Computed values

Zn4O3S (space group I-42m), (100) surface plane, 7.2 Å film by BLYP -> ionization potential 4.03 eV
Zn5SSe2Te2 (space group I-4m2) by r2SCAN+D4 -> me* 0.13 mₑ
LaRb3Cl6 (space group R-3), Hf replacing La (Hf_La), 1 in 4 by SOGGA (remark: doubtful: it includes the strain energy of another functional's geometry) -> substitution energy E_sub 3.20 eV
AgPd5 (space group C2/m) by r2SCAN meta-GGA -> density of states within about 0.4 eV of the Fermi energy 1.404 states/eV per atom, shear modulus (VRH average) 40.39 GPa, E_VRH 112.2 GPa, Poisson's ratio from the Hill-averaged bulk and shear moduli 0.389, longitudinal sound speed in the polycrystalline material 4.376 km/s, polycrystalline shear wave velocity 1.867 km/s
NiIrSrSb2 (space group P4/nmm) by HSE06 hybrid DFT -> calculated VBM–CBM gap 0.00 eV
PdMnO4 (space group P21/c), neutral vacant Pd site (Va_Pd), 36-atom cell by DFT (PBEsol) (remark: doubtful: it relaxed to a cell whose proportions differ from the given one's by over 8%) -> total spin magnetic moment of the cell 1.474 Bohr magnetons, largest local magnetic moment (spin contribution) 2.183 Bohr magnetons
TiNiGe2 (space group P4/nmm), (100) surface, 5.5 Å film by DFT (PBEsol) -> mean distance to the closest neighbouring atom 2.482 Å, slab thickness d between the centres of the outermost atoms 3.966 Å, shortest interatomic distance 2.320 Å
HgAuLi3Hf (space group P3m1) by MACE-MPA-0 (machine-learned potential) -> Debye temperature derived from elastic moduli 158.3 K
NiWP2 (space group P63/mmc), (10-10) surface, 11.5 Å film by DFT-LDA -> work function 5.09 eV
AlCo2Si2 (space group P-3m1), Pd replacing Co (Pd_Co), 1 in 12 by r2SCAN meta-GGA -> density of states within about 0.4 eV of the Fermi energy 0.272 states/eV per atom
NbCuK2Se4 (space group Fddd), (010) surface plane, 6.7 Å film by HISS (remark: doubtful: it includes the strain energy of another functional's geometry) -> surface energy γ 0.17 J/m^2
ordered Cd0.25Zn0.75S (space group R3m), (11-20) surface plane, 9.6 Å film by r2SCAN+D3(BJ) -> surface energy γ 0.60 J/m^2